Ba2SrS3 in P-3m1 by DFT (PBEsol) → volume 30.0 Å^3/atom
Cd2HgZnSe4 in Amm2 by Stillinger-Weber (force field) → lowest Γ-point phonon frequency excluding acoustic modes (imaginary reported as negative) 61.66 1/cm
tetragonal NbPt3W2 in P4/mmm, tetragonal by WC → density of states N(E) averaged over approximately EF ± 0.2 eV 0.732 states/eV per atom
tetragonal SiS2 in I-42d, -4.5% uniaxial strain along [001], other dimensions held by PET-MAD-S 1.6 (machine-learned potential) → energy difference ΔE with respect to the unstrained lattice 7.860 meV/atom, uniaxial stress σ (positive in tension) -2.535 GPa
hexagonal N2WZr in P-6m2, hexagonal by vdW-DF3-opt1 (remark: doubtful: it includes the strain energy of another functional's geometry) → formation energy per atom -0.99 eV/atom
rhombohedral LaNaTe2 in R-3m, rhombohedral by DFT (r2SCAN) → directionally averaged hole effective mass (harmonic mean) 0.886 m_0
rhombohedral MgSrZn2 in R-3m, rhombohedral, cell parameters taken from SrMgCu2 by MACE-MPA-0 (machine-learned potential) (remark: without LO-TO splitting) → maximum zone-center phonon frequency (no LO-TO splitting) 280 1/cm
Rb3KI8 in Cm by DFT (r2SCAN) → volume 50.9 Å^3/atom
rhombohedral Lu2Ni3Rh in R-3m, rhombohedral by PET-OMat-S (machine-learned potential) → volume 15.3 Å^3/atom
cubic manganese hexafluorozirconate in Fm-3m, cubic by DFT (PBEsol) → volume 17.3 Å^3/atom
orthorhombic BaCu3O5Sr in Amm2, orthorhombic by HISS+SOC → calculated E_gap 0.00 eV
tetragonal MgMoRu2 in P4/mmm, tetragonal by DFT (PBEsol) → C13 122.9 GPa, C33 243.8 GPa, C44 101.9 GPa, orientationally averaged unscreened plasma frequency 4.432 eV, free-carrier plasma energy in the ab plane 5.022 eV, Drude plasma frequency for light polarized along c 2.912 eV
W2TiSi2C5 in R3m, +2% uniaxial strain along [0001] by DFT (PBEsol) → volume 11.9 Å^3/atom
tetragonal CsLiSe2Zn in I-4m2, tetragonal by DFT (r2SCAN) (remark: without LO-TO splitting) → maximum zone-center phonon frequency (no LO-TO splitting) 369 1/cm
orthorhombic AlCo5Ta2 in C222, orthorhombic by DFT (r2SCAN) → volume 12.6 Å^3/atom
tetragonal AgCa3Ga2 in P4/mmm, tetragonal by hybrid DFT (HSE06) → calculated E_gap 0.00 eV